compound, case, theory, remark, nuclear quadrupole coupling constant C_Q of ²H [MHz], electric-field-gradient (EFG) asymmetry η
amorphous Ga-Zn oxide (Ga:Zn = 2:1), "H atom (neighbours Ga at 1.68 Å (which has 4 O), Zn at 1.71 Å (3 O); nearest O at 2.60 and 2.63 Å) at an O vacancy holding one H (charge +1; as H on metal; the missing O was bonded to 2 Ga and 1 Zn; nearest metals Ga at 1.7 Å, Zn at 1.8 Å, Ga at 3.0 Å, Zn at 3.3 Å and Ga at 3.5 Å)", LAK on r2SCAN geometries, "such values missed their lab check, which had only other elements; a learned potential made the glass", 0.076, 0.23
amorphous In-Zn-O with In:Zn = 2:1, "H atom (neighbours Zn at 1.70 Å (which has 4 O), Zn at 1.74 Å (4 O), In at 2.39 Å (3 O); nearest O at 2.74 and 2.82 Å) at an O vacancy holding one H (charge -1; as H on metal; the missing O was bonded to 2 In and 1 Zn; nearest metals In at 1.4 Å, In at 2.0 Å, Zn at 3.1 Å, Zn at 3.2 Å and In at 3.7 Å)", r²SCAN, "such values missed their lab check, which had only other elements; a learned potential made the glass; metals trap two of the electrons, and in HSE06 such forms are almost never as stable as charge +1; includes a lasting rearrangement of the glass; the sign means little, as η is near 1", -0.041, 0.95